Formula & Space group & Functional & V$_{zz}$(Ti) [×10²¹ V/m²] & Ti quadrupolar asymmetry parameter η$_{Q}$ & Unsigned quadrupole coupling constant (QCC) of Ti [MHz] & Highest zero-field quadrupole resonance frequency of the Ti nuclei [MHz] \\
\hline
Ti$_{2}$W$_{3}$Si$_{4}$ & P2$_{1}$/c, no. 14 & r2SCAN meta-GGA & 1.14 & 0.30 & 6.81 & 1.45 \\